We ran hybrid DFT (HSE06) on a defect pair of interstitial Cu and an In-on-Hf substitution in monoclinic hafnium(IV) oxide (charge +1, spin 1/2, about C1 symmetry, nucleus: Hf with 7 O at 2.05 to 2.22 Å and 1 Cu at 2.58 Å, 2.58 Å from the atom with the most spin) (remark: hardly checked against measurements for such a metal; the isotropic part lacks core polarization) and found that its isotropic component of the ¹⁷⁷Hf hyperfine tensor is -5.18 MHz and its axial part (A∥ − A_iso)/2 of the ¹⁷⁷Hf hyperfine tensor is -0.29 MHz.